First-principles data

Task: estimate the r²SCAN result for the (100) surface of PbCdZn₂Se₄ in I4̄, #82 (film thickness 15.3 Å).
Answer: VBM depth below vacuum 5.46 eV

Q: What does GGA-PBEsol give for ZrV6MnFe in Cm?
A: The bulk modulus is 197 GPa.